DFT results

| Formula | Space group | Case | Functional | Result |
|---|---|---|---|---|
| ordered Ba0.5Sr0.5Te | P4/mmm, No. 123 | at 300 K | r2SCAN+rVV10 | phonon thermal conductivity along the a axis 6.7 W/m·K; b-direction phonon thermal conductivity kph 6.7 W/m·K; c-axis phonon thermal conductivity kph 6.0 W/m·K |
| BiPO4 | P21/m | at 600 K | r2SCAN | lattice thermal conductivity 1.7 W/m·K; lattice thermal conductivity κ_pure of isotopically pure material 1.8 W/m·K; phonon thermal conductivity κph in grains of size 100 nm 1.6 W/m·K; lattice thermal diffusivity 0.65 mm²/s; ρc_v 2.68 MJ/(m³ K); mode-heat-capacity-weighted average anharmonic linewidth as a percentage of frequency 7.4 |